Simulation summary

## Si diffusion along the Σ19 (116)[1-10] symmetric tilt grain boundary in bcc W
DFT-PBEsol results
remark: the same calculation in r2SCAN missed its lab check
E$_m$ of the substitutional Si–W vacancy pair along [1$\bar{1}$0]: 1.49 eV
E$_m$ of the substitutional Si–W vacancy pair along [33$\bar{1}$]: 3.65 eV
E$_m$ of the Si interstitial/interstitialcy along [1$\bar{1}$0]: 1.23 eV